Q: What does DFT (r2SCAN) give for ruthenium-99 Mössbauer spectra of RuSrF6 (P-1, No. 2)?
A: The Ru IS vs. Ru metal is -0.31 mm/s, the signed quadrupole coupling constant (QCC) of Ru is 1.73 mm/s, the Vzz(Ru) is 22.3 ×10²¹ V/m² and the EFG asymmetry parameter η at the Ru site is 0.05.

Task: estimate the DFT (r2SCAN) result for ruthenium-99 Mössbauer spectra of Rh3RuZr4 (P4/mmm, No. 123).
Answer: Ru IS vs. Ru metal -0.04 mm/s, signed quadrupole coupling constant (QCC) of Ru 0.08 mm/s, Vzz(Ru) 1.06 ×10²¹ V/m² and EFG asymmetry parameter η at the Ru site 0.00

Task: estimate the DFT (r2SCAN) result for ruthenium-99 Mössbauer spectra of RuMo (Cmmm, No. 65).
Answer: Ru IS vs. Ru metal 0.04 mm/s, signed quadrupole coupling constant (QCC) of Ru 0.24 mm/s, Vzz(Ru) 3.10 ×10²¹ V/m² and EFG asymmetry parameter η at the Ru site 0.49

Task: estimate the DFT (r2SCAN) result for ruthenium-99 Mössbauer spectra of ZnRu (P4/nmm, No. 129).
Answer: Ru IS vs. Ru metal -0.17 mm/s, signed quadrupole coupling constant (QCC) of Ru -0.10 mm/s, Vzz(Ru) -1.32 ×10²¹ V/m² and EFG asymmetry parameter η at the Ru site 0.00

Q: What does DFT (r2SCAN) give for ruthenium-99 Mössbauer spectra of RuGdB2 (Pnma, No. 62)?
A: The Ru IS vs. Ru metal is -0.21 mm/s, the signed quadrupole coupling constant (QCC) of Ru is 0.64 mm/s, the Vzz(Ru) is 8.22 ×10²¹ V/m² and the EFG asymmetry parameter η at the Ru site is 0.60.

Q: What does DFT (r2SCAN) give for the 99Ru Mössbauer spectrum of Ce6RuBr10 (P-1)?
A: The Ru IS vs. Ru metal is 0.58 mm/s.

Task: estimate the DFT (r2SCAN) result for ruthenium-99 Mössbauer spectra of Ru3Ge7 (Im-3m, No. 229).
Answer: Ru IS vs. Ru metal -0.38 mm/s, signed quadrupole coupling constant (QCC) of Ru -0.68 mm/s, Vzz(Ru) -8.77 ×10²¹ V/m² and EFG asymmetry parameter η at the Ru site 0.00

Q: What does DFT (r2SCAN) give for the 99Ru Mössbauer spectrum of PrRu4B4 (I41/acd)?
A: The Ru IS vs. Ru metal is -0.24 mm/s, the signed quadrupole coupling constant (QCC) of Ru is -0.44 mm/s, the Vzz(Ru) is -5.67 ×10²¹ V/m² and the EFG asymmetry parameter η at the Ru site is 0.80.

Q: What does DFT (r2SCAN) give for ruthenium-99 Mössbauer spectra of IrRuY2 (Fm-3m, No. 225)?
A: The Ru IS vs. Ru metal is -0.28 mm/s and the signed quadrupole coupling constant (QCC) of Ru is 0.00 mm/s.

Q: What does DFT (r2SCAN) give for ruthenium-99 Mössbauer spectra of GaHfRu2 (P4/mmm, No. 123)?
A: The Ru IS vs. Ru metal is -0.39 mm/s, the signed quadrupole coupling constant (QCC) of Ru is -0.44 mm/s, the Vzz(Ru) is -5.73 ×10²¹ V/m² and the EFG asymmetry parameter η at the Ru site is 0.52.

Q: What does DFT (r2SCAN) give for ruthenium-99 Mössbauer spectra of PdRuSc6 (I4/mmm, No. 139)?
A: The Ru IS vs. Ru metal is 0.04 mm/s, the signed quadrupole coupling constant (QCC) of Ru is -0.33 mm/s, the Vzz(Ru) is -4.32 ×10²¹ V/m² and the EFG asymmetry parameter η at the Ru site is 0.00.

Task: estimate the DFT (r2SCAN) result for ruthenium-99 Mössbauer spectra of Ru2Y7Te2 (Imm2, No. 44).
Answer: Ru IS vs. Ru metal 0.16 mm/s, signed quadrupole coupling constant (QCC) of Ru 0.57 mm/s, Vzz(Ru) 7.39 ×10²¹ V/m² and EFG asymmetry parameter η at the Ru site 0.99

Task: estimate the DFT (r2SCAN) result for ruthenium-99 Mössbauer spectra of Rh6RuTi (P4/mmm, No. 123).
Answer: Ru IS vs. Ru metal -0.05 mm/s, signed quadrupole coupling constant (QCC) of Ru 0.16 mm/s, Vzz(Ru) 2.01 ×10²¹ V/m² and EFG asymmetry parameter η at the Ru site 0.00

Task: estimate the DFT (r2SCAN) result for ruthenium-99 Mössbauer spectra of CuRuNiGe (F-43m, No. 216).
Answer: Ru IS vs. Ru metal -0.52 mm/s and signed quadrupole coupling constant (QCC) of Ru 0.00 mm/s

Q: What does DFT (r2SCAN) give for ruthenium-99 Mössbauer spectra of Sn4PtRuCa2 (Amm2, No. 38)?
A: The Ru IS vs. Ru metal is -0.52 mm/s, the signed quadrupole coupling constant (QCC) of Ru is -0.28 mm/s, the Vzz(Ru) is -3.56 ×10²¹ V/m² and the EFG asymmetry parameter η at the Ru site is 0.71.

Q: What does DFT (r2SCAN) give for ruthenium-99 Mössbauer spectra of RuFe4Ta (F-43m, No. 216)?
A: The Ru IS vs. Ru metal is -0.18 mm/s and the signed quadrupole coupling constant (QCC) of Ru is 0.00 mm/s.

Task: estimate the DFT (r2SCAN) result for the 99Ru Mössbauer spectrum of NiRuSe4 (P21/c).
Answer: Ru IS vs. Ru metal -0.56 mm/s, signed quadrupole coupling constant (QCC) of Ru -0.33 mm/s, Vzz(Ru) -4.30 ×10²¹ V/m² and EFG asymmetry parameter η at the Ru site 0.28

Task: estimate the DFT (r2SCAN) result for the 99Ru Mössbauer spectrum of Mn4CoRu (Cmmm).
Answer: Ru IS vs. Ru metal -0.03 mm/s, signed quadrupole coupling constant (QCC) of Ru 0.13 mm/s, Vzz(Ru) 1.67 ×10²¹ V/m² and EFG asymmetry parameter η at the Ru site 0.74

Task: estimate the DFT (r2SCAN) result for the 99Ru Mössbauer spectrum of Y4Ru2Ag (R-3m).
Answer: Ru IS vs. Ru metal 0.18 mm/s, signed quadrupole coupling constant (QCC) of Ru 0.08 mm/s, Vzz(Ru) 1.05 ×10²¹ V/m² and EFG asymmetry parameter η at the Ru site 0.00

Task: estimate the DFT (r2SCAN) result for the 99Ru Mössbauer spectrum of Y3MgRu2 (P4/mmm).
Answer: Ru IS vs. Ru metal -0.11 mm/s, signed quadrupole coupling constant (QCC) of Ru 0.16 mm/s, Vzz(Ru) 2.11 ×10²¹ V/m² and EFG asymmetry parameter η at the Ru site 0.00

Task: estimate the DFT (r2SCAN) result for ruthenium-99 Mössbauer spectra of CsRuS2O8 (R-3, No. 148).
Answer: Ru IS vs. Ru metal -0.73 mm/s, signed quadrupole coupling constant (QCC) of Ru 1.37 mm/s, Vzz(Ru) 17.6 ×10²¹ V/m² and EFG asymmetry parameter η at the Ru site 0.00

Task: estimate the DFT (r2SCAN) result for ruthenium-99 Mössbauer spectra of RuAg2BaF8 (P2/m, No. 10).
Answer: Ru IS vs. Ru metal -0.38 mm/s, signed quadrupole coupling constant (QCC) of Ru 1.46 mm/s, Vzz(Ru) 18.8 ×10²¹ V/m² and EFG asymmetry parameter η at the Ru site 0.41

Q: What does DFT (r2SCAN) give for the 99Ru Mössbauer spectrum of TmRu3B2 (P6/mmm)?
A: The Ru IS vs. Ru metal is -0.16 mm/s, the signed quadrupole coupling constant (QCC) of Ru is -0.53 mm/s, the Vzz(Ru) is -6.89 ×10²¹ V/m² and the EFG asymmetry parameter η at the Ru site is 0.74.

Q: What does r2SCAN+rVV10 give for ruthenium-99 Mössbauer spectra of RuHg2KCl8 (P-1, No. 2)?
A: The Ru IS vs. Ru metal is -0.58 mm/s, the signed quadrupole coupling constant (QCC) of Ru is -1.41 mm/s, the Vzz(Ru) is -18.3 ×10²¹ V/m² and the EFG asymmetry parameter η at the Ru site is 0.05.

Task: estimate the DFT (r2SCAN) result for the 99Ru Mössbauer spectrum of MnRuSn4 (I4/mcm).
Answer: Ru IS vs. Ru metal -0.58 mm/s, signed quadrupole coupling constant (QCC) of Ru -0.05 mm/s, Vzz(Ru) -0.65 ×10²¹ V/m² and EFG asymmetry parameter η at the Ru site 0.00

Q: What does DFT (r2SCAN) give for ruthenium-99 Mössbauer spectra of Ga3PdRu2 (Cmmm, No. 65)?
A: The Ru IS vs. Ru metal is -0.65 mm/s, the signed quadrupole coupling constant (QCC) of Ru is -0.08 mm/s, the Vzz(Ru) is -1.00 ×10²¹ V/m² and the EFG asymmetry parameter η at the Ru site is 0.19.

Q: What does DFT (r2SCAN) give for ruthenium-99 Mössbauer spectra of Ru2Mg2Si (P4/mbm, No. 127)?
A: The Ru IS vs. Ru metal is -0.25 mm/s, the signed quadrupole coupling constant (QCC) of Ru is -0.39 mm/s, the Vzz(Ru) is -5.03 ×10²¹ V/m² and the EFG asymmetry parameter η at the Ru site is 0.55.

Q: What does DFT (r2SCAN) give for ruthenium-99 Mössbauer spectra of IrRu2Zr3 (P4/mmm, No. 123)?
A: The Ru IS vs. Ru metal is -0.08 mm/s, the signed quadrupole coupling constant (QCC) of Ru is 0.00 mm/s, the Vzz(Ru) is 0.025 ×10²¹ V/m² and the EFG asymmetry parameter η at the Ru site is 0.00.

Task: estimate the DFT (r2SCAN) result for the 99Ru Mössbauer spectrum of Y4RuIn2 (C2/m).
Answer: Ru IS vs. Ru metal 0.17 mm/s, signed quadrupole coupling constant (QCC) of Ru -0.89 mm/s, Vzz(Ru) -11.5 ×10²¹ V/m² and EFG asymmetry parameter η at the Ru site 0.45

Task: estimate the DFT (r2SCAN) result for ruthenium-99 Mössbauer spectra of RuAcNaH6 (P3m1, No. 156).
Answer: Ru IS vs. Ru metal -0.22 mm/s, signed quadrupole coupling constant (QCC) of Ru -0.15 mm/s, Vzz(Ru) -1.95 ×10²¹ V/m² and EFG asymmetry parameter η at the Ru site 0.00

Q: What does DFT (r2SCAN) give for ruthenium-99 Mössbauer spectra of AlIrRuFe (F-43m, No. 216)?
A: The Ru IS vs. Ru metal is -0.42 mm/s and the signed quadrupole coupling constant (QCC) of Ru is 0.00 mm/s.

Task: estimate the DFT (r2SCAN) result for ruthenium-99 Mössbauer spectra of Sn3ZnRu2Mg3 (P-62m, No. 189).
Answer: Ru IS vs. Ru metal -0.72 mm/s, signed quadrupole coupling constant (QCC) of Ru 0.57 mm/s, Vzz(Ru) 7.39 ×10²¹ V/m² and EFG asymmetry parameter η at the Ru site 0.00